First-principles data

compound, space group, case, functional, remark, result
NbAl3, I4/mmm, "Zn on Nb's site, rich limits set by the pure elements or spontaneous vacancies, ignoring other compounds", PBEsol on r²SCAN geometries, not checked against measurements, dissolution energy of Zn from bulk Zn (Nb-rich) 2.88 eV; dissolution energy of Zn from bulk Zn (Al-rich) 1.18 eV
subsurface interstitial H under the stepped Rh(211) surface, -, "the most weakly bound atom of an adsorbed layer of 9.9 H atoms/nm² (7 per cell), with the others left on the surface, most stable site up to 2.15 Å deep", RPBE on rescaled rev-vdW-DF2 geometries, the same calculation in rev-vdW-DF2 missed its lab check on pure metals, energy with respect to surface-adsorbed H 0.53 eV
SiHCl3 adsorbed on Si-terminated IrSi(011) (axes b < a < c) precovered with 5.1 F per nm², -, 1.57 nm² cell, r²SCAN+rVV10//rev-vdW-DF2, the same calculation in rev-vdW-DF2 missed its lab check on clean surfaces, E_ads (negative if bound) -0.59 eV; ΔΔE_ads vs. clean surface (positive = weaker binding) -0.04 eV
Cl-modified Mo(110) (4.8 Cl nm⁻² added to the bare surface), -, "recoil ejection of MoCl2 from the surface, outward normal recoil on the MoCl2 moiety as a whole, bridging ligands shared with neighbours included, surface coordination 10 Mo-Mo/4 Cl-Mo, Mo 1.82 Å down from the highest atom, 0.84 nm² surface cell, 0 K, 9.885 eV, one trajectory", r²SCAN molecular dynamics, -, MoCl2 restoring force (t = 16.05 fs) 4.58 eV/Å; MoCl2 restoring force (t = 33.48 fs) 4.33 eV/Å; MoCl2 restoring force (t = 55.82 fs) 2.77 eV/Å; MoCl2 restoring force (t = 77.63 fs) 2.22 eV/Å; MoCl2 restoring force (t = 108.65 fs) 1.99 eV/Å; MoCl2 restoring force (t = 148.84 fs) 1.34 eV/Å
α-quartz SiO2(0001) with 9.7 nm⁻² of geminal silanols and 1.4 nm⁻² of added HF, -, "recoil ejection of H2O from the surface, single trajectory, 0.7655 eV kick to the whole H2O along the outward normal, not covalently bound, H topmost, 1.44 nm² surface cell at 0 K", r²SCAN molecular dynamics, "may be off, as the trajectory didn't conserve energy well", H2O kinetic energy perpendicular to the surface at 19.3 fs 0.65 eV; H2O kinetic energy perpendicular to the surface at 38.8 fs 0.49 eV; H2O kinetic energy perpendicular to the surface at 62.8 fs 0.35 eV; H2O kinetic energy perpendicular to the surface at 91.3 fs 0.25 eV
amorphous In-Ga-Zn-O (In:Ga:Zn = 3:2:1), -, "O atom (bonded to 1 In and 2 Ga; 2.56 Å from the defect) at interstitial H (charge -1; as H on metal; nearest metals In at 1.8 Å, Ga at 2.4 Å, Ga at 2.9 Å, In at 2.9 Å and Zn at 3.0 Å)", r2SCAN, "not checked against measurements; a learned potential made the glass; usually not the lowest form at this charge; without the cell's charged background, about 0.2 eV higher per unit of positive charge; with the core hole its sign may differ", initial-state O 1s core-level binding energy shift relative to the O average in the defect-free film 0.06 eV; initial-state O 1s core-level binding energy shift relative to the same atom in the defect-free structure -0.01 eV
"post-reactive complex for WF6 + In(CH3)3 → W(CH3)F5 + In(CH3)2F (ligand exchange, gas phase)", -, multiplicity = 1, r²SCAN-D4//ωB97X-D3(BJ), not checked against measurements, enthalpy at 298 K with respect to the infinitely separated reactants -82.1 kJ mol⁻¹
osmium (Os), "P63/mmc, #194", Al_Os at the (0001) I2 stacking fault, r2SCAN, this method missed its lab check; the reference site may not be converged, "change in fault energy per 1% of sites, estimated for a dilute random solid solution -28.2 mJ/m²"